1. fragmentation of adsorbed WO2Cl2 into adsorbed WOCl2 and one oxygen adatom on the Si-terminated (112) face of tetragonal WSi2 with silicon predeposited at an areal density of 14.5 atoms/nm², surface cell area 1.24 nm²: rev-vdW-DF2 (remark: this method missed its lab check on clean surfaces' barriers; the saddle has no imaginary mode on a rigid slab; the search may have missed a lower arrangement of the layer; the saddle is mainly another motion than the bond's breaking) energy of the transition state relative to the gas-phase reactant -1.46 eV, energy of the transition state less that on the clean surface, both relative to the gas 0.39 eV
2. reaction CH3OH* → CH2OH* + H* on Ru(10-15) precovered with 2.2 TMM per nm², 1.35 nm² cell, tmm: trimethylenemethane: RPBE//rev-vdW-DF2 (remark: the layer has a lower arrangement that the search missed; the barrier may be far too high, as the path may not begin at the reactant's lowest pose; counts from the reactant's rearranged layer; the top may be too high, as its layer is in a higher form than the reactant's; the search may have missed a lower arrangement of the layer) energy of the transition state less that on the clean surface, both relative to the gas 0.26 eV
3. α-cristobalite SiO2(101) with 4.9 single silanols per nm², band of the Si-O stretch of OH bonded to Ru and Si (one mode per cell) at the reacting site after the step O-Ru(C5H5)* + HCOOH → O-Ru(O2CH)* + CpH (earlier: RuCp2 binds at O-H and loses Cp as CpH), 1.6 nm² cell: r2SCAN+rVV10 (remark: such values missed their lab check in r2SCAN+rVV10; the product may have lower forms; less sure, as it couples to atoms that were held) harmonic wavenumber 817 cm-1
4. silicon carbide [P63mc], P_Si at the C core of the vacancy-type Frank partial, 4H polytype, b = 1/4[0001], ξ along ⟨11-20⟩, faulted (0001) plane, lowest-energy core among those searched, 12.3 Å line length per defect: r2SCAN meta-GGA distance from P to its nearest atom (at the core, charge +1) 1.72 Å, Löwdin charge of P (at the core, charge +1) 1.34 e, distance of its best site from the core's centre (charge +1) 2.3 Å, excess Voronoi volume of its best site in the clean core (charge +1) -10.8 %
5. monoclinic P21/c Hf0.5Zr0.5O2 co-doped with Zn (6.25%) and W (6.25%) on the cation sublattice, relaxed lattice parameters and positions (zero stress), one Hf14Zr14Zn2W2O64 SQS, no configurational averaging: r2SCAN+rVV10 effective coordination number of W 6.3, mean bond length of W 1.966 Å, effective coordination number of O 3.3, mean bond length of O 2.112 Å
6. sinoite (disilicon dinitride oxide), N(O)-C(N) pair, charge -1, spin 1/2, about C1 symmetry, nucleus: Si with 1 O at 1.63 Å, 2 N at 1.72 to 1.74 Å and 1 C at 1.79 Å, 1.79 Å from the atom with the most spin: DD-PBE0 on HSE06 geometries net spin on the atom (in its Voronoi cell) 0.021 electrons
7. CHOH adsorbed on Ir(111) precovered with 1.2 (EtCp) per nm², 1.61 nm² cell: rev-vdW-DF2 shortest bond from adsorbate C to surface Ir 1.90 Å, C-H bond length within the adsorbate 1.10 Å, C-O bond length within the adsorbate 1.32 Å, O-H bond length within the adsorbate 1.00 Å
8. zinc-blende GaP [F-43m], Hf on Ga's site, charge 0, spin 1/2, about D2 symmetry, nucleus: Ga with 4 P at 2.35 to 2.36 Å, 7.74 Å from the atom with the most spin, mean of 4 alike: DD-PBE0 on HSE06 geometries (remark: the isotropic part lacks core polarization) isotropic ⁶⁹Ga hyperfine coupling a 10.8 MHz, axial ⁶⁹Ga hyperfine coupling b (A∥ = a + 2b) 0.40 MHz